Calculated properties

We ran PBE+D3(BJ) on Ga5Al3Te8 (P3m1) and found that its mean electron mass is 0.31 electron masses. When Hf5S6Se4 (P-3m1) (P-3m1 order with 10% unlike pairs) is calculated with PET-MAD-S 1.6+D3(BJ) (machine-learned potential), the volume is 23 Å³ per atom. When SrCoOTe (Cmcm) is calculated with DFT (PBEsol), the lowest optical phonon at the zone centre (negative if imaginary) is 34.42 cm⁻¹. When HfZrWC (P-6m2) (-3% uniaxial strain along [0001]) is calculated with RPBE, the volume is 17 Å³ per atom. We ran DFT (PBE) on InAlPSb (Pmm2) (on the lattice of InGaPSb) and found that its computed smallest direct gap is 0.153 eV. We ran DFT (PBEsol) on CaLa2FeO6 (R-3) (on the lattice of SrLa2FeO6) (remark: doubtful: the gap is so narrow that the bands may be crossed or inverted) and found that its computed band gap is 0.0 eV. When W2Ta2GeSi7 (Pm) is calculated with DFT (PBE), the density of states within about 0.4 eV of the Fermi level is 0.248 states/eV per atom. We ran HSE06@PBE on gahnite (ZnAl2O4) (+2.25% uniaxial strain along [111]) and found that its computed smallest direct gap is 5.707 eV. We ran MACE-MPA-0 (machine-learned potential) on Mg4ZnO5 (R-3m) and found that its volume is 10 Å³ per atom. We ran DFT (PBE) on a sheet of Bi2Br3I3 (remark: doubtful) and found that its ionization potential is 6.8 eV. When HfNbS4 (P-4m2) is calculated with DFT (PBE), the volume is 19 Å³ per atom. We ran RPBE on SnSiO4 (C2221) and found that its energy of formation is -1.8 eV per atom.